DFT results

We ran PBEsol ΔSCF on r²SCAN+rVV10 geometries on a Si atom (in Cl4HOSi2; bonded to 3 Cl and Si) of the adsorbed product of the step O-Si(SiCl3)Cl2* + H2O → O-Si(SiCl3)Cl(OH)* + HCl (earlier: Si2Cl6 binds at O-H and loses Cl as HCl; SiCl3 = trichlorosilyl) on amorphous SiO2 with 4.1 OH per nm² (coverage 0.69 per nm²) (remark: its lab check passed, but had no case like this; one small patch, and a learned potential made the glass; the surface is metastable, as it has a lower form; the product may have lower forms) and found that its Si 2p3/2 XPS binding energy referred to the vacuum level of the surface before adsorption and calibrated to a single measured peak is 108.36 eV and its Si 2p3/2 binding energy shift relative to the substrate peak is -0.22 eV.

We ran HSE06 ΔSCF on r²SCAN+rVV10 geometries on a surface Si atom (bonded to H and 3 Si; 0.2 Å below the adsorbate-free surface's top heavy atom) beside reacted SiH4 (split into SiH3 (on Si) and H (on Si)) on bare Si(100), with buckled dimers (p(2×2)) (coverage 0.85 per nm²) (remark: its lab check passed, but had no case like this; other products may be lower) and found that its Si 2p3/2 XPS binding energy referred to the vacuum level of the surface before adsorption and calibrated to a single measured peak is 104.19 eV and its Si 2p3/2 binding energy shift relative to the substrate peak is -0.10 eV.

We ran r²SCAN ΔSCF on r²SCAN+rVV10 geometries on a surface Si atom (bonded to 4 N; 1.4 Å below the surface's top heavy atom; one of 9 alike) of β-Si3N4(0001) with 6.0 NH2 and 6.0 NH per nm² (remark: its lab check passed, but had no case like this) and found that its Si 2p3/2 binding energy (referenced to the vacuum level, calibrated to one measured line) is 104.83 eV, its Si 2p3/2 binding energy shift relative to the substrate peak is 0.16 eV, its Si 2p3/2 core-level shift excluding final-state screening, relative to the same line of the substrate is -0.10 eV and its final-state term of ΔEB(Si 2p3/2) relative to the substrate peak is 0.26 eV.

When a surface Si atom (bonded to 4 Ni and Si, and to Br of the adsorbate; 0.1 Å above the adsorbate-free surface's top heavy atom) beside adsorbed atomic Br on clean NiSi(010) surface (indexed in Pnma with b as the shortest axis) (coverage 0.89 per nm²) is calculated with r²SCAN ΔSCF on r²SCAN+rVV10 geometries (remark: its lab check passed, but had no case like this; the thin slab distorts; the surface is metastable, as it has a lower form), the binding energy Eb of the silicon 2p3/2 level with respect to the Fermi energy after calibration to one experimental line is 99.78 eV, the Si 2p3/2 binding energy shift relative to the substrate peak is 0.21 eV, the Si 2p3/2 core-level shift excluding final-state screening, relative to the same line of the substrate is 0.16 eV and the final-state term of ΔEB(Si 2p3/2) relative to the substrate peak is 0.05 eV.

We ran PBEsol ΔSCF on r²SCAN+rVV10 geometries on a Si atom (in ClSi; bonded to Cl, and to 2 O of the surface) of reacted SiCl2 (split into ClSi (on Hf and O) and Cl (on Hf)) on OH-terminated m-HfO₂(-111) (terminal OH: 2.3 nm⁻², bridging OH: 2.3 nm⁻²) (coverage 0.76 per nm²) (remark: its lab check passed, but had no case like this; other products may be lower) and found that its Si 2p3/2 XPS binding energy referred to the vacuum level of the surface before adsorption and calibrated to a single measured peak is 106.61 eV.

When a Si atom (bonded to 2 H and 2 I, and to O of the surface) of intact adsorbed SiH2I2 on clean amorphous InGaZnO₄ (coverage 0.86 per nm²) is calculated with HSE06 ΔSCF on r²SCAN+rVV10 geometries (remark: its lab check passed, but had no case like this; one small patch, and a learned potential made the glass; at best metastable, as a reacted form is lower), the Si 2p3/2 XPS binding energy referred to the vacuum level of the surface before adsorption and calibrated to a single measured peak is 108.28 eV.

When a surface Si atom (bonded to 3 Co and 3 Si, and to O of the adsorbate; 0.1 Å below the adsorbate-free surface's top heavy atom) beside intact adsorbed iPrOH on CoSi₂(111) (bare, Si-Co-Si termination) (coverage 0.91 per nm²) is calculated with PBEsol ΔSCF on r²SCAN+rVV10 geometries (remark: its lab check passed, but had no case like this), the binding energy Eb of the silicon 2p3/2 level with respect to the Fermi energy after calibration to one experimental line is 99.82 eV and the Si 2p3/2 binding energy shift relative to the substrate peak is 0.25 eV.

We ran PBEsol ΔSCF on r²SCAN+rVV10 geometries on a Si atom (bonded to 3 H and N, and to 2 Mo of the surface) of intact adsorbed trisilylamine on bare (110)-oriented molybdenum surface (coverage 0.89 per nm²) (remark: its lab check passed, but had no case like this; partly dissociated, with a bond stretched by over 18%; at best metastable, as a reacted form is lower) and found that its binding energy Eb of the silicon 2p3/2 level with respect to the Fermi energy after calibration to one experimental line is 100.46 eV.

When a surface Si atom (bonded to Si and Ge, and to 2 O of the adsorbate; 1.3 Å below the adsorbate-free surface's top heavy atom) beside reacted H2O2 (split into O (on Si), OH (on Si) and H2O (with OH from the slab, with no bond to the surface)) on Si₀.₅Ge₀.₅(100) surface with OH bound to the Si atom and H to the Ge atom of each dimer, on alternating sides of the row (coverage 0.82 per nm²) is calculated with PBEsol ΔSCF on r²SCAN+rVV10 geometries (remark: one random arrangement of the alloy; other products may be lower), the Si 2p3/2 XPS binding energy referred to the vacuum level of the surface before adsorption and calibrated to a single measured peak is 105.30 eV and the Si 2p3/2 binding energy shift relative to the substrate peak is 1.54 eV.